Q: What does HISS give for N on O's site near the interface of amorphous HfO2 on amorphous In3GaZn2O8 (0.5 Å into the amorphous HfO2 from interface 1, at a site bonded to 2 Hf + 1 In + 1 Zn) (remark: one site in one model; shallow levels aren't counted; includes a wider rearrangement of the stack; a more oxidized form may be more stable)?
A: The stable charge with the Fermi level at the VBM of amorphous In3GaZn2O8 is 5 e and the stable charge with the Fermi level at the CBM of amorphous In3GaZn2O8 is -1 e.